Crystal  Space group  Case  Method  Result
Ga₅RhSc  P4/mmm  neutral Rh monovacancy (V_{Rh}), 28-site supercell  HSE03  density of states within about 0.4 eV of the Fermi level 0.296 states/eV per atom
CrV₆Ge  Pm3̄  neutral antisite vanadium on the Cr sublattice, 32-site supercell  PBEsol  density of states within about 0.4 eV of the Fermi level 0.943 states/eV per atom
CuMn2Sn2  P2/c  Bi substituting for Sn (6-fold site), 1 in 12  HSE06  density of states within about 0.4 eV of the Fermi level 0.316 states/eV per atom; spin polarisation near the Fermi level -10.39 %; net spin moment of the cell 45.03 μB; largest spin moment on one atom 4.041 μB
ZnAuRh₂Ba₄  P6̄m2  neutral antisite Zn on the Au sublattice (Zn_{Au}), 32-site supercell  HSE12s  density of states within about 0.4 eV of the Fermi level 0.629 states/eV per atom
CoIrLaSi₂  I4̄m2  neutral Co monovacancy (V_{Co}), 25-site supercell  r2SCAN  density of states within about 0.4 eV of the Fermi level 0.467 states/eV per atom
SrYPt2P2  P-3m1  neutral B interstitial, 24-atom cell  r2SCAN  density of states within about 0.4 eV of the Fermi level 0.316 states/eV per atom
La₅Si₂Sb  Fmmm  neutral La monovacancy (V_{La}) (site 1 of 3), 32-site supercell  PBEsol  density of states within about 0.4 eV of the Fermi level 1.108 states/eV per atom
Co₂RuTa  I4/mmm  neutral Ru monovacancy (V_{Ru}), 32-site supercell  r2SCAN+SOC  density of states within about 0.4 eV of the Fermi level 1.061 states/eV per atom
Ca3Au8Si3  P-1  neutral Au vacancy (site 2 of 4), 28-atom cell  HSE06  density of states within about 0.4 eV of the Fermi level 0.320 states/eV per atom
Ti₂LaCaO₆  R32  -  PBEsol  density of states within about 0.4 eV of the Fermi level 0.288 states/eV per atom
LaAu5Ga2Sn  P4/mmm  neutral Au vacancy (8-fold site), 36-atom cell  mBEEF  density of states within about 0.4 eV of the Fermi level 0.389 states/eV per atom
CuIr₄Ca₂Ge₃  C222  Al substitutional on Ge (Al_{Ge}) (4-fold site), 1 of 9 replaced  r2SCAN  density of states within about 0.4 eV of the Fermi level 0.358 states/eV per atom
La2Sn5  P2/m  neutral N interstitial, 28-atom cell  HISS  density of states within about 0.4 eV of the Fermi level 0.389 states/eV per atom
Sc₁₀As₃Se₃  P31m  neutral Sc monovacancy (V_{Sc}) (5-fold site), 48-site supercell  HSE03  density of states within about 0.4 eV of the Fermi level 0.595 states/eV per atom
Mo₃TiS₂Te₆  P3m1  neutral antisite Mo on the Te sublattice (Mo_{Te}) (site 4 of 6), 36-site supercell  TM  density of states within about 0.4 eV of the Fermi level 0.459 states/eV per atom
Zn₉Mg₂Ca  C2/m  neutral Zn monovacancy (V_{Zn}) (site 2 of 3), 36-site supercell  r2SCAN  density of states within about 0.4 eV of the Fermi level 0.275 states/eV per atom